germanium (100) surface in the 2×1 reconstruction with one hydrogen atom at each end of every dimer, etch step Br2(g) → Br (on a further H) + Br (on the site's own Ge and its neighbour Ge), with the surface's Ge-Ge (the named bond) and Ge-H parted, which frees HBr (the first reaction of Br2 near the Ge-Ge dimer bond of (*Ge)2(*GeH)GeBr), 1.28 nm² surface cell | r2SCAN+rVV10 | Δμ_z per cell (TS − initial surface, z pointing out of the surface): -0.38 e Å | net charge on the reacting Ge atom at the transition state from Hirshfeld population analysis: 0.07 e | change Δp in the outward component of the cell's electric dipole moment from the starting surface to the final state with products adsorbed: -0.30 e Å
2×1-reconstructed silicon (100) surface with each dimer capped by one OH and one H, every OH at the same end along the row, reaction O-H* + O-SiH3* → (O)2SiH2* + H2 (later ligand exchange; following O-H* + SiH3(NiPr2) → O-SiH3* + HNiPr2; the grafted Si is bonded to one O of the surface), 1.18 nm² supercell | r2SCAN+rVV10 (remark: may be largely strain) | Δμ_⊥ per cell after the step vs. the surface before it (positive outward, any gas product removed): -0.10 e Å
α-cristobalite SiO2(101) surface with 4.9 single silanol groups/nm², reaction O-AlMe(OiPr)* + H2O2 → O-Al(OMe)(OiPr)* + H2O (oxidant's insertion; following O-H* + AlMe2(OiPr) → O-AlMe(OiPr)* + CH4; the grafted Al is bonded to one O and one OH of the surface), 1.63 nm² supercell | r2SCAN+rVV10 | Δμ_⊥ per cell after the step vs. the surface before it (positive outward, any gas product removed): 0.01 e Å